| compound | system | theory | remark | lowest unoccupied level of the slab (after the step, with any gaseous product gone, relative to vacuum) [eV] |
|---|---|---|---|---|
| 4H-SiC(000-1) passivated with hydrogen except at the sites involved | reaction H(g) + CH3* → CH4(g) (abstraction by a radical) at a surface C atom, a neighbouring C is H-terminated, 0.98 nm² supercell | r²SCAN+rVV10 | its k-points omit Γ, so the gap may be too wide | -2.99 |
| a-SiO2 with 4.1 F atoms/nm² | etch step (*O)SiF3 + HF(g) → *OH + SiF4(g) (HF breaking the last Si-O back bond; once the site has reacted with 1 HF), at the Si atom initially coordinated to three F at 1.56, 1.57 and 1.57 Å and one O at 1.61 Å, breaking the 1.61 Å bond, 1.45 nm² supercell | r²SCAN+rVV10 | one edge is a state of the slab's back; one patch of a glass that a learned potential made; one site of one small amorphous model; the surface is metastable, as it has a lower form | -2.52 |
| (2×1)-reconstructed Si0.5Ge0.5(100) surface with each dimer atom terminated by one hydrogen atom | etch step (*Ge)(*GeH)(*Si)Si(OH) + H2O(g) + H2O(g) → (*Ge)(*GeH)Si(OH)2 + *SiH + H2O(g) (H2O breaking the Si-Si back bond, with a second H2O as the proton's relay), Si site with initial bond lengths Si–O 1.66 Å, Si–Si 2.36 Å, Si–Ge 2.41 and 2.47 Å, cleavage of the 2.36 Å bond, 1.22 nm² surface cell | r²SCAN+rVV10 | its k-points omit Γ, so the gap may be too wide; one random arrangement of the alloy | -3.19 |
| Si(100)-2×1 surface with one NH2 and one H per dimer and all NH2 groups aligned on one side of the row | reaction N-H* + Zr(NMe2)4 → N-Zr(NMe2)3* + HNMe2 (first ligand exchange), slab area 1.18 nm² per cell | HSE06-D3(BJ)//r²SCAN+rVV10 | its k-points omit Γ, so the gap may be too wide | -2.41 |